La4GeSbSe2 (P2/m); r2SCAN+rVV10; ρλ figure of merit along the worst transport axis 33.2 ×10⁻¹⁶ Ω m²
La2MgSnC (P4/mmm); r2SCAN; average QTAIM charge of La 1.46 e; average QTAIM charge of Mg 1.48 e; average QTAIM charge of Sn -2.01 e; average QTAIM charge of C -2.39 e
Sr2MgZn4Sn3 (P-4m2); r2SCAN; EFG tensor eigenvalue Vzz for Sr -2.41 ×10²¹ V/m²; asymmetry parameter of the electric field gradient at Sr 0.99; absolute value of the nuclear quadrupole coupling constant of strontium 17.8 MHz; highest NQR transition frequency for Sr 2.72 MHz; EFG tensor eigenvalue Vzz for Mg -1.44 ×10²¹ V/m²; asymmetry parameter of the electric field gradient at Mg 0.00
SrMgRhCu (R3m); r2SCAN; Drude plasma frequency 4.42 eV; root mean square (RMS) electron velocity on the Fermi surface 5.89 ×10⁵ m/s; product of electrical resistivity ρ and carrier mean free path λ 15.2 ×10⁻¹⁶ Ω m²; lowest free-carrier plasma energy 3.28 eV; highest plasma frequency ωp in any direction 4.90 eV; figure of merit ρλ along the optimal transport axis 12.4 ×10⁻¹⁶ Ω m²
Rb5BrCl4 (C2/m); r2SCAN+rVV10; energy spacing of the two uppermost valence bands 0.04 eV
Ba4Ag3Te (Pm); r2SCAN; ⟨V_Bader⟩(Ba) 33.1 Å^3; ⟨V_Bader⟩(Ag) 39.9 Å^3; ⟨V_Bader⟩(Te) 49.0 Å^3
MnCrN2 (I-42d); r2SCAN; Mn 3d partial density of states at the Fermi level per eV per Mn atom 0.12; Cr 3d partial density of states at the Fermi level per eV per Cr atom 0.24; N 2p partial density of states at the Fermi level per eV per N atom 0.074
C14H12N2O3S (P-1); r2SCAN+rVV10; E above hull 237 meV per atom; cohesive energy Ec 5.08 eV/atom; ρ_calc 1.58 g/cm3
La3Mg2Pd2Si4 (Immm); r2SCAN; absolute value of the nuclear quadrupole coupling constant of palladium 243 MHz; highest NQR transition frequency for Pd 73.0 MHz
TiVP2 (P-3m1); r2SCAN; intensity reflection coefficient at 450 nm 43 %; intensity reflection coefficient at 550 nm 47 %; intensity reflection coefficient at 633 nm 48 %; intensity reflection coefficient at 650 nm 48 %
Ti2PdCuGa2 (P-6m2); r2SCAN; net magnetization 0.22 T; spin polarization ratio at the Fermi level -3 %
C12H8N6O2S (C2/c); r2SCAN+rVV10; EFG tensor eigenvalue Vzz for O 11.2 ×10²¹ V/m²; asymmetry parameter of the electric field gradient at O 0.14; absolute value of the nuclear quadrupole coupling constant of oxygen 6.92 MHz; highest NQR transition frequency for O 2.07 MHz; EFG tensor eigenvalue Vzz for S -7.73 ×10²¹ V/m²; asymmetry parameter of the electric field gradient at S 0.57
ZrV2B2 (I4/mmm); r2SCAN; CIELAB lightness 78; redness (a*) -2; color parameter b* 0.00; C* value in CIELAB color space 2
C26H26O8 (P-1); r2SCAN+rVV10; bulk modulus B0 13 GPa
SmRuSi (P4/nmm); r2SCAN; Sm 5d partial density of states at the Fermi level per eV per Sm atom 1.00; Ru 4d partial density of states at the Fermi level per eV per Ru atom 0.59; Si 3p partial density of states at the Fermi level per eV per Si atom 0.34
KMgCl2F (P4/mmm); r2SCAN; ⟨V_Bader⟩(K) 19.8 Å^3; ⟨V_Bader⟩(Mg) 5.2 Å^3; ⟨V_Bader⟩(Cl) 29.9 Å^3; ⟨V_Bader⟩(F) 16.4 Å^3
rock-salt SrSe (Fm-3m); HSE06; calculated bandgap energy 3.06 eV; vs measured: band gap 3.81 eV (NaCl type, single crystal, 2 K, indirect, X conduction band to Gamma valence band)
Sr2Ag2Sn3 (Cmcm); r2SCAN; real part of the dielectric constant at a wavelength of 633 nm 10; dielectric loss factor ε″ at 633 nm wavelength 21
CaAgZnGe2 (I-4m2); r2SCAN; Drude plasma frequency 4.76 eV; root mean square (RMS) electron velocity on the Fermi surface 9.52 ×10⁵ m/s; product of electrical resistivity ρ and carrier mean free path λ 21.1 ×10⁻¹⁶ Ω m²; lowest free-carrier plasma energy 4.33 eV; highest plasma frequency ωp in any direction 4.97 eV; figure of merit ρλ along the optimal transport axis 20.0 ×10⁻¹⁶ Ω m²
FePa4O10 (I4/m); r2SCAN; distance between the nearest protactinium and oxygen atoms 2.28 angstrom; distance between the nearest iron and oxygen atoms 2.38 angstrom
BaMnP2S8 (P-3); r2SCAN; elastic constant C11 86.0 GPa; elastic constant C12 16.5 GPa; elastic constant C13 18.1 GPa; elastic constant C33 51.7 GPa; elastic constant C44 27.5 GPa; elastic constant C14 6.4 GPa
NiAs-type CrTe (P63/mmc); r2SCAN; Cr 3d partial density of states at the Fermi level per eV per Cr atom 0.38; Te 5s partial density of states at the Fermi level per eV per Te atom 0.037; Te 5p partial density of states at the Fermi level per eV per Te atom 0.27
La2Cr2C3 (C2/m); r2SCAN; elastic constant C11 220 GPa; elastic constant C12 74.7 GPa; elastic constant C13 82.3 GPa; elastic constant C22 180 GPa; elastic constant C23 96.8 GPa; elastic constant C33 204 GPa
NaEr(PO4)F (C2/m); r2SCAN; effective mass of electrons at an angle of 4° to the normal of the (100) plane 0.48 mₑ; effective mass of electrons along the crystallographic b axis 0.50 mₑ; me* (4° from [001]) 0.54 mₑ